First-principles data

According to r²SCAN ΔSCF on r²SCAN+rVV10 geometries, a C atom (in C6H19HfInN3O2; bonded to 3 H and N; 1.3 Å above the adsorbate-free surface's top heavy atom) of the adsorbed product of the step In-O-H* + Hf(NMe2)4 → In-O-Hf(NMe2)3* + HNMe2 (earlier: InMe3 binds at O-H and loses Me as CH4, then H2O replaces the grafted group's Me with OH, releasing CH4 (twice)) on α-cristobalite SiO2(101) with 4.9 single silanols per nm² (coverage 0.61 per nm²) (remark: its lab check passed, but had no case like this; the product may have lower forms) has a core-level C 1s binding energy (from the vacuum level of the adsorbate-free surface, calibrated to one measured line) of 290.89 eV.
At the r²SCAN ΔSCF on r²SCAN+rVV10 geometries level, a C atom (bonded to H and 2 C) of intact adsorbed pyrrole on clean (0001) face of Al2O3 in the alpha phase (coverage 0.73 per nm²) shows a core-level C 1s binding energy (from the vacuum level of the adsorbate-free surface, calibrated to one measured line) of 289.99 eV.
According to RPBE ΔSCF on r²SCAN+rVV10 geometries, a C atom (in C6H5S; bonded to H and 2 C, and to 2 Mo of the surface) of reacted PhSH (split into C6H5S (on Mo) and H (on Mo)) on bare Mo(110) (coverage 0.89 per nm²) (remark: its lab check passed, but had no case like this; other products may be lower) has a core-level C 1s binding energy (from the Fermi level, calibrated to one measured line) of 284.54 eV.
According to PBEsol ΔSCF on r²SCAN+rVV10 geometries, a C atom (bonded to 3 H and C) of intact adsorbed EtCOOH on OH-terminated m-HfO2(-111) (terminal OH: 2.3 nm⁻², bridging OH: 2.3 nm⁻²) (coverage 0.76 per nm²) (remark: its lab check passed, but had no case like this; at best metastable, as a reacted form is lower) has a core-level C 1s binding energy (from the vacuum level of the adsorbate-free surface, calibrated to one measured line) of 290.31 eV.
According to RPBE ΔSCF on r²SCAN+rVV10 geometries, a C atom (in C3H9Si; bonded to 3 H and Si) of reacted SiHMe3 (split into C3H9Si (on Ru) and H (on Ru)) on bare Ru(0001) (coverage 0.99 per nm²) (remark: its lab check passed, but had no case like this; other products may be lower) has a core-level C 1s binding energy (from the Fermi level, calibrated to one measured line) of 283.64 eV.
At the PBEsol ΔSCF on r²SCAN+rVV10 geometries level, a C atom (in C4H10N; bonded to 3 H and C; one of 2 alike) of reacted SiH3(NEt2) (split into SiH3 (on Si) and C4H10N (on Si)) on clean (100) surface of silicon with p(2×2) ordering of buckled dimers (coverage 0.85 per nm²) (remark: its lab check passed, but had no case like this; other products may be lower) shows a core-level C 1s binding energy (from the vacuum level of the adsorbate-free surface, calibrated to one measured line) of 289.57 eV.